| Formula | Symmetry | Method | Shear modulus [GPa] | Elastic modulus (E) [GPa] |
|---|---|---|---|---|
| V₄Mo₂O₁₃ (vanadium molybdenum oxide) | No. 1 | r2SCAN+U | 49 | 119 |